Computed values

orthorhombic IrSi (Pnma), 0.2 atomic percent excess iridium by RPBE + dilute-defect thermodynamics (remark: the same calculation in r2SCAN missed its lab check on diffusion in compounds; the perfect crystal would probably distort at 0 K; a lower path may exist; the crystal distorts easily, so it may depend on the cell; may not be converged with the cell's size) => apparent activation energy of b-axis diffusion at 300 °C, Ir vacancy mechanism, formation plus migration 5.26 eV, apparent b-axis diffusion activation energy at 300 °C, Si antisite–vacancy complex mechanism, formation plus migration 9.53 eV, Q_2V,eff (∥ b, 300 °C), E_f,2V + E_m,2V 4.24 eV